r2SCAN+rVV10 gives a Si atom (bonded to N and 3 C) of intact adsorbed SiMe3(NMe2) on amorphous Ta2O5 surface with OH at an areal density of 4.7 nm⁻² (adsorption density 0.79 nm⁻²) (remark: one small patch, and a learned potential made the glass; the surface is metastable, as it has a lower form; at best metastable, as a reacted form is lower) a Si–N bond length of 1.81 Å, a d_min(Si–C) of 1.86 Å, a max. Si-C bond distance of 1.88 Å and a vertical offset Δz from the highest non-H atom of the pre-adsorption surface of -0.4 Å.
r2SCAN+rVV10 predicts that a Si atom (in a molecule with no bond to the surface; bonded to N and 3 C; one of 2 alike) of intact adsorbed SiMe3(NHSiMe3) on Ir(111) (clean surface) (adsorption density 0.98 nm⁻²) (remark: at best metastable, as a reacted form is lower) has a Si–N bond length of 1.74 Å, a Si–C bond length of 1.87 Å and a vertical offset Δz from the highest non-H atom of the pre-adsorption surface of 4.2 Å.
HSE06 at r2SCAN's lattice gives the Si_Al-v_Al complex in AlN (aluminum nitride) (charge state -2, C1 symmetry) a shortest Si–N bond length at the defect of 1.678 Å.